Simulation summary

With r²SCAN+rVV10//rev-vdW-DF2, we obtain for SiCl2F2(a) → SiClF2(a) + Cl(a) on the Si-terminated (111) face of TiSi2, Strukturbericht C54 (remark: the same calculation in rev-vdW-DF2 missed its lab check) an activation energy from the adsorbed reactant of 0.72 eV and a transition-state energy referenced to the vapour-phase reactant of 0.39 eV.
With RPBE//rev-vdW-DF2, we obtain for the reaction C2H6* → C2H5* + H* on Ru(10-11) (remark: the reactant is unbound in this method, so this means little) an activation energy from the adsorbed reactant of 0.72 eV.
Calculations on the H-transfer step from adsorbed CH2N to the Ir(111) surface, CH2N* → HCN* + H* with optB88-vdW//rev-vdW-DF2 (remark: the same calculation in rev-vdW-DF2 missed its lab check; the saddle is mainly another motion than the bond's breaking) yield an activation energy from the adsorbed reactant of 1.06 eV.
With optB88-vdW//rev-vdW-DF2, we obtain for the splitting of surface-bound BOC(CH3)(CHC(CH3)(O)) into surface-bound acac and one B adatom on the (321) face of Mo (acac: acetylacetonate) (remark: the same calculation in rev-vdW-DF2 missed its lab check) an activation energy from the adsorbed reactant of 0.59 eV.
Calculations on the H-transfer step from adsorbed CHCHCH to the Rh(211) surface, CHCHCH* → CHCHC* + H* with rev-vdW-DF2 (remark: this method missed its lab check) yield an activation energy from the adsorbed reactant of 0.21 eV.
Calculations on the reaction SiI3CH3* → SiI2CH3* + I* on Si-terminated ZrSi2(021) (axes c < a < b) with RPBE//rev-vdW-DF2 (remark: the reactant is unbound in this method, so this means little; the top lies below the separated reactants or products) yield an activation energy from the adsorbed reactant of -0.03 eV.
Calculations on scission of CHNH2* into CHNH* and H* on Si-terminated MnP-type RhSi(011) (cell axes ordered b < a < c) with rev-vdW-DF2 (remark: this method missed its lab check; the barrier may be too low, as DFT didn't follow the whole path) yield an activation energy from the adsorbed reactant of 0.76 eV.
With optB88-vdW//rev-vdW-DF2, we obtain for CH3F(ads) → CH3(ads) + F(ads) on Al-terminated γ-TiAl(110) (remark: the same calculation in rev-vdW-DF2 missed its lab check; the program warned about an electronic state) an activation energy from the adsorbed reactant of 0.50 eV and a transition-state energy referenced to the vapour-phase reactant of 0.19 eV.